{"compound": "rhombohedral RbIn₂NpI₆", "space_group": "R3, rhombohedral", "method": "r2SCAN+U", "Np-projected spin moment magnitude from a calculation with spin-orbit coupling [Bohr magnetons]": 3.74, "total spin moment (SOC included) [μB per formula unit]": 3.89}